Computed values

compound; space group; case; functional; remark; result
NbC; Fm-3m; vacancy-assisted zinc migration, Nb-substitutional, in a pair with V_Nb, rich limits at Δμi = 0 or zero vacancy formation energy, whichever is reached first, without other compounds; r2SCAN; "this method missed its lab check; diffusion in real samples may be far faster"; "activation energy of diffusion with equilibrium vacancies (Nb-rich) 7.41 eV; activation energy of diffusion with equilibrium vacancies (C-rich) 7.35 eV"
Mo3Si; Pm-3n; vacancy-assisted rhenium migration, Mo-substitutional, in a pair with V_Mo, rich limits at Δμi = 0 or zero vacancy formation energy, whichever is reached first, without other compounds; r2SCAN; "this method missed its lab check; diffusion in real samples may be far faster"; "activation energy of diffusion with equilibrium vacancies (Mo-rich) 5.17 eV; activation energy of diffusion with equilibrium vacancies (Si-rich) 4.73 eV"
Hf; P6_3/mmc; vacancy-assisted rhodium migration, on the Hf sublattice, in a pair with one Hf vacancy; r2SCAN; this method missed its lab check on differences between solutes; "activation energy of diffusion with equilibrium vacancies 3.18 eV; activation energy of diffusion at a fixed vacancy concentration 0.65 eV"
Ni2Al3; P-3m1; vacancy-assisted cadmium migration, Al-substitutional, in a pair with V_Al, rich limits at Δμi = 0 or zero vacancy formation energy, whichever is reached first, without other compounds; r2SCAN; "this method missed its lab check; an upper bound; diffusion in real samples may be far faster"; "activation energy of diffusion with equilibrium vacancies (Ni-rich) 2.91 eV; activation energy of diffusion with equilibrium vacancies (Al-rich) 3.97 eV"
RhSi; Pnma; vacancy-assisted titanium migration, Rh sublattice, paired with V_Rh, lattice parameters b < a < c, rich limits at the elemental references or the onset of spontaneous vacancy formation, other compounds not considered; PBEsol on r2SCAN geometries; "the same calculation in r2SCAN missed its lab check; an upper bound; diffusion in real samples may be far faster"; "activation energy of diffusion with equilibrium vacancies (Rh-rich) 5.62 eV; activation energy of diffusion with equilibrium vacancies (Si-rich) 3.85 eV"
NbAl3; I4/mmm; Ag migration by the vacancy mechanism, on Al's site, paired with a vacancy of Al, rich limits set by the pure elements or spontaneous vacancies, ignoring other compounds; PBEsol on r2SCAN geometries; "the same calculation in r2SCAN missed its lab check; diffusion in real samples may be far faster"; "activation energy of diffusion with equilibrium vacancies (Nb-rich) 3.37 eV; activation energy of diffusion with equilibrium vacancies (Al-rich) 3.94 eV"
ZrN; Fm-3m; vacancy-assisted beryllium migration, N-substitutional, in a pair with V_N, rich limits at Δμi = 0 or zero vacancy formation energy, whichever is reached first, without other compounds; PBEsol on r2SCAN geometries; "the same calculation in r2SCAN missed its lab check; diffusion in real samples may be far faster"; "activation energy of diffusion with equilibrium vacancies (Zr-rich) 2.92 eV; activation energy of diffusion with equilibrium vacancies (N-rich) 5.89 eV"
MoC; P-6m2; vacancy-assisted bismuth migration, C-substitutional, in a pair with V_C, rich limits at Δμi = 0 or zero vacancy formation energy, whichever is reached first, without other compounds; optB86b-vdW on r2SCAN geometries; "the same calculation in r2SCAN missed its lab check; diffusion in real samples may be far faster"; "activation energy of diffusion with equilibrium vacancies (Mo-rich) 4.84 eV; activation energy of diffusion with equilibrium vacancies (C-rich) 5.29 eV"